free pair of neutral zinc and iridium atoms, lowest state identified, atoms colliding head-on, vs. initial relative kinetic energy; scalar-relativistic r2SCAN (remark: not checked against measurements); r<sub>min</sub> at 300 eV 0.881 Å; r<sub>min</sub> at 1000 eV 0.660 Å; r<sub>min</sub> at 3000 eV 0.4872 Å
free pair of neutral germanium and iridium atoms, lowest state identified, atoms colliding head-on, vs. initial relative kinetic energy; scalar-relativistic CCSD(T) (remark: not checked against measurements; lacks spin-orbit coupling, which matters here); r<sub>min</sub> at 1 eV 1.721 Å; r<sub>min</sub> at 3 eV 1.670 Å; r<sub>min</sub> at 10 eV 1.548 Å; r<sub>min</sub> at 30 eV 1.372 Å; r<sub>min</sub> at 100 eV 1.135 Å; r<sub>min</sub> at 300 eV 0.903 Å
free pair of neutral tantalum and osmium atoms, lowest state identified, atoms colliding head-on, vs. initial relative kinetic energy; scalar-relativistic Hartree-Fock (remark: not checked against measurements); r<sub>min</sub> at 300 eV 0.981 Å; r<sub>min</sub> at 1000 eV 0.759 Å; r<sub>min</sub> at 3000 eV 0.578 Å
an isolated pair of neutral Kr and Bi atoms, lowest electronic state found, head-on collision, by centre-of-mass energy; scalar-relativistic MP2 (remark: not checked against measurements; lacks spin-orbit coupling, which matters here); r<sub>min</sub> at 1 eV 2.811 Å; r<sub>min</sub> at 3 eV 2.362 Å; r<sub>min</sub> at 10 eV 1.928 Å; r<sub>min</sub> at 30 eV 1.602 Å; r<sub>min</sub> at 100 eV 1.262 Å
an isolated pair of neutral O and Mo atoms, lowest electronic state found, head-on collision, by centre-of-mass energy; scalar-relativistic PBE0 (remark: not checked against measurements); r<sub>min</sub> at 1000 eV 0.4369 Å; r<sub>min</sub> at 3000 eV 0.2853 Å
an isolated pair of neutral He and V atoms, lowest electronic state found, head-on collision, by centre-of-mass energy; scalar-relativistic LDA (remark: not checked against measurements); r<sub>min</sub> at 1 eV 1.421 Å; r<sub>min</sub> at 3 eV 1.252 Å; r<sub>min</sub> at 10 eV 1.032 Å; r<sub>min</sub> at 30 eV 0.796 Å; r<sub>min</sub> at 100 eV 0.542 Å; r<sub>min</sub> at 300 eV 0.3653 Å
free pair of neutral bromine and osmium atoms, lowest state identified, atoms colliding head-on, vs. initial relative kinetic energy; scalar-relativistic CCSD(T) (remark: not checked against measurements; lacks spin-orbit coupling, which matters here); r<sub>min</sub> at 1 eV 1.843 Å; r<sub>min</sub> at 3 eV 1.770 Å; r<sub>min</sub> at 10 eV 1.621 Å; r<sub>min</sub> at 30 eV 1.419 Å; r<sub>min</sub> at 100 eV 1.165 Å
free pair of neutral selenium and rubidium atoms, lowest state identified, atoms colliding head-on, vs. initial relative kinetic energy; scalar-relativistic CCSD(T) (remark: not checked against measurements); r<sub>min</sub> at 1000 eV 0.619 Å; r<sub>min</sub> at 3000 eV 0.4347 Å
free pair of neutral ruthenium and thallium atoms, lowest state identified, atoms colliding head-on, vs. initial relative kinetic energy; scalar-relativistic MP2 (remark: not checked against measurements; lacks spin-orbit coupling, which matters here; less sure, as one determinant describes the pair poorly; far from CCSD(T), as second order isn't enough); r<sub>min</sub> at 10 eV 1.741 Å
free pair of neutral potassium and iridium atoms, lowest state identified, atoms colliding head-on, vs. initial relative kinetic energy; scalar-relativistic Hartree-Fock (remark: not checked against measurements; lacks spin-orbit coupling, which matters here); r<sub>min</sub> at 3 eV 2.007 Å; r<sub>min</sub> at 10 eV 1.649 Å; r<sub>min</sub> at 30 eV 1.369 Å; r<sub>min</sub> at 100 eV 1.085 Å
free pair of neutral boron and vanadium atoms, lowest state identified, atoms colliding head-on, vs. initial relative kinetic energy; scalar-relativistic MP2 (remark: not checked against measurements); r<sub>min</sub> at 1 eV 1.313 Å; r<sub>min</sub> at 3 eV 1.240 Å; r<sub>min</sub> at 10 eV 1.084 Å; r<sub>min</sub> at 100 eV 0.692 Å; r<sub>min</sub> at 300 eV 0.4961 Å; r<sub>min</sub> at 1000 eV 0.3081 Å
free pair of neutral neon and arsenic atoms, lowest state identified, atoms colliding head-on, vs. initial relative kinetic energy; scalar-relativistic Hartree-Fock (remark: not checked against measurements); r<sub>min</sub> at 1 eV 2.277 Å; r<sub>min</sub> at 3 eV 1.895 Å; r<sub>min</sub> at 10 eV 1.405 Å; r<sub>min</sub> at 30 eV 1.120 Å; r<sub>min</sub> at 100 eV 0.871 Å; r<sub>min</sub> at 300 eV 0.656 Å
free pair of neutral carbon and vanadium atoms, lowest state identified, atoms colliding head-on, vs. initial relative kinetic energy; scalar-relativistic PBE0 (remark: not checked against measurements); r<sub>min</sub> at 1 eV 1.213 Å; r<sub>min</sub> at 3 eV 1.162 Å; r<sub>min</sub> at 10 eV 1.050 Å; r<sub>min</sub> at 30 eV 0.899 Å; r<sub>min</sub> at 100 eV 0.704 Å; r<sub>min</sub> at 300 eV 0.522 Å
free pair of neutral antimony and rhenium atoms, lowest state identified, atoms colliding head-on, vs. initial relative kinetic energy; scalar-relativistic LDA (remark: not checked against measurements; lacks spin-orbit coupling, which matters here); r<sub>min</sub> at 1 eV 1.907 Å; r<sub>min</sub> at 3 eV 1.849 Å; r<sub>min</sub> at 10 eV 1.716 Å; r<sub>min</sub> at 30 eV 1.520 Å; r<sub>min</sub> at 100 eV 1.244 Å
an isolated pair of neutral Cl and Zn atoms, lowest electronic state found, head-on collision, by centre-of-mass energy; scalar-relativistic Hartree-Fock (remark: not checked against measurements); r<sub>min</sub> at 1 eV 1.699 Å; r<sub>min</sub> at 3 eV 1.609 Å; r<sub>min</sub> at 10 eV 1.431 Å; r<sub>min</sub> at 30 eV 1.206 Å; r<sub>min</sub> at 100 eV 0.924 Å; r<sub>min</sub> at 300 eV 0.701 Å
free pair of neutral tungsten and osmium atoms, lowest state identified, atoms colliding head-on, vs. initial relative kinetic energy; scalar-relativistic LDA (remark: not checked against measurements); r<sub>min</sub> at 300 eV 0.981 Å; r<sub>min</sub> at 1000 eV 0.760 Å; r<sub>min</sub> at 3000 eV 0.579 Å